Computed values

formula, space group, case, method, result
AgMgInSe3(010) slab, Cm, -, r2SCAN+rVV10, surface formation energy 0.50 J/m^2
YRu2, P63/mmc, (10-11) surface, r2SCAN+rVV10, vacuum work function 3.31 eV
Ba2ZnGe2S7, P-421m, -, HSE, calculated lowest direct bandgap 2.89 eV; calculated band gap with SOC 2.85 eV
Fe2Co3, I4/mmm, interstitial B, r²SCAN, binding energy E_b of one inserted B atom -1.75 eV; ΔV_rel(B_i) 8.5 Å³; net spin moment change of the simulation cell after inserting one boron atom -1.11 μB
hexagonal nickel selenide, P63/mmc, -, r2SCAN+rVV10, compression modulus 100 GPa
HfCuGe, Pnma, -, r²SCAN, rigidity modulus 77 GPa; elastic modulus 199 GPa
BaPb(BO3)2, R-3, -, HSE, volume 13.6 Å³ per atom
Zr5O2, C2/c, -, GGA-PBEsol, net magnetic moment μ 0.00 Bohr magnetons per atom